Simulation summary

RbKRe<sub>4</sub>As<sub>4</sub> (space group C2/m, No. 12) (+1.5% biaxial strain in the (010) plane, other dimensions held) was studied in GGA-PBE, where its DOS within ~0.2 eV of E<sub>F</sub> equals 0.497 states/eV per atom.